When Mo$_2$NbGe$_2$ [P4/mbm] is calculated with DFT (PBEsol), the frequency of the lowest Γ-point optical mode (negative values denote imaginary frequencies) is -66.29 1/cm. We ran EAM (force field) on TiPt$_3$Ag$_2$ [Cmmm] (remark: doubtful: it relaxed to a cell whose proportions differ from the given one's by over 8%) and found that its frequency of the lowest Γ-point optical mode (negative values denote imaginary frequencies) is 84.83 1/cm.